Computed values

Q: What does RPA@PBEsol//r2SCAN+rVV10 give for AlCl₃ on Si-H-terminated α-cristobalite SiO₂(101) (4.9 Si-H per nm²) (non-dissociative adsorption, θ = 0.61 nm⁻²) (remark: not checked against measurements; counts from the monomer, though the vapour can be largely dimers)?
A: The E$_{slab}$+ads − E$_{slab}$ − E$_{ads}$,free is -0.79 eV.

Task: estimate the RPA@PBEsol//r2SCAN+rVV10 result for AlMe3 adsorbed on Si(100)-(2×1), with one OH and one H on each dimer, and every OH on the same side of the row (coverage 0.85 per nm², intact) (remark: not checked against measurements; counts from the monomer, though the vapour can be largely dimers; at best metastable, as a reacted form is lower in r2SCAN+rVV10).
Answer: E$_{slab}$+ads − E$_{slab}$ − E$_{ads}$,free -1.09 eV